Calculated properties

PET-OMat-S (machine-learned potential) predicts that Cu₂ZnTiS₂Se₂ (space group Fmm2, #42) has a shear modulus (Hill average) of 18.72 GPa, a Young's modulus (Hill average) of 51.56 GPa, a Poisson's ratio (Hill average) of 0.377, a longitudinal speed of sound in a polycrystal of 4.528 km/s, a transverse speed of sound in a polycrystal of 2.014 km/s and an elastic Debye temperature of 246.1 K.